Computed values

## hexagonal BN, N-on-B antisite neighboring a missing B atom, at the measured lattice, charge 0, spin 1/2, about Cs symmetry, nucleus: B with 3 N at 1.39 to 1.47 Å, 1.39 Å from the atom with the most spin
HSE06 results
remark: in a test radical the isotropic part was over 25% off the all-electron value
¹¹B Fermi contact term A_iso: -9.53 MHz
¹¹B anisotropic hyperfine constant b (A∥ = a + 2b): 3.73 MHz